An O atom (bonded to 1 In and 3 Zn; 2.24 Å from the defect) at an O vacancy holding one H (charge -1; as H on metal; the missing O was bonded to 3 In and 1 Zn; nearest metals In at 2.0 Å, Zn at 2.4 Å, In at 2.4 Å, In at 2.5 Å and Zn at 2.9 Å) in amorphous In-Ga-Zn-O (In:Ga:Zn = 2:1:3) was studied in r2SCAN (remark: not checked against measurements; a learned potential made the glass; metals trap two of the electrons, and in HSE06 such forms are almost never as stable as charge +1; includes a lasting rearrangement of the glass; without the cell's charged background, about 0.2 eV higher per unit of positive charge; with the core hole its sign may differ), where its initial-state oxygen 1s core-electron binding energy minus its mean value in the film without defects equals -0.25 eV and its O 1s BE shift (initial state only, same atom, defective minus pristine) equals 0.51 eV.
Within transition-state theory on ωB97M-V//r2SCAN+rVV10, the reaction H2 → H* + H* (dissociative adsorption) on clean (101̄0) surface of GaN (surface supercell of 0.99 nm²) (remark: r2SCAN+rVV10 missed its lab check on barriers) is found to have a decadic logarithm of the rate per available site in 1/s, from the gas phase over the barrier, at 1 Torr and 100 °C of 2.1, a decadic logarithm of the rate per available site in 1/s, from the gas phase over the barrier, at 1 Torr and 200 °C of 2.4, a decadic logarithm of the rate per available site in 1/s, from the gas phase over the barrier, at 1 Torr and 300 °C of 2.5 and a decadic logarithm of the rate per available site in 1/s, from the gas phase over the barrier, at 1 Torr and 400 °C of 2.7.